Calculations on ordered CdTe0.875S0.125 [F-43m] (temperature: 300) with DFT-HSE06 yield a lattice thermal conductivity in its best direction at 300 K by the Boltzmann equation in HSE06 of 4.48 W/(m K), a mean lattice thermal conductivity with one isotope of each element at 300 K by the Boltzmann equation in HSE06 of 4.53 W/(m K), a share of the heat-carrying phonons' scattering that is by four-phonon collisions at 300 K by the Boltzmann equation in HSE06 of 22.0 %, a free path beyond which half of the heat is carried at 300 K by the Boltzmann equation in HSE06 of 151.5 nm, a lattice thermal conductivity along a at 300 K by the Boltzmann equation in HSE06 of 4.48 W/(m K) and a lattice thermal conductivity along b at 300 K by the Boltzmann equation in HSE06 of 4.48 W/(m K).